{"formula": "HfWTi2O8", "sg": "Cmmm", "case": "(010) surface, 10.0 Å film", "xc": "r2SCAN meta-GGA", "avg. NN distance rNN [Å]": 1.928, "slab thickness between the outermost nuclei [Å]": 9.244, "smallest interatomic separation [Å]": 1.810}
{"formula": "Ti3Ir2NiIn2Al", "sg": "Amm2", "case": "(010) surface, 19.0 Å film", "xc": "r2SCAN meta-GGA", "avg. NN distance rNN [Å]": 2.548, "slab thickness between the outermost nuclei [Å]": 17.01, "smallest interatomic separation [Å]": 2.352}